First-principles data

The point defect V(Si)⁰ (site 8 of 8) in Si₄C (Cm) (30-atom supercell) was studied in optB88-vdW, where its DOS near EF (about ±0.4 eV) equals 0.212 states/eV per atom.

Bi substituting for W in Ta2WMo2C5 (P3m1) (1 in 4) was studied in PBEsol, where its energy of substitution equals 7.25 eV.

Within LDA, MgSn2Br6 (P-31m) (remark: without LO-TO splitting) is found to have a highest phonon wavenumber at q = 0 (without LO–TO splitting) of 220 cm-1.

A film, in (0001) orientation, of Fe₃Ni₂ (parent-cubic {111} orientation, thickness of about 8 Å, with replacement of the outermost iron by ruthenium) was studied in PBE, where its magnetic moment equals 1.78 μ_B/atom.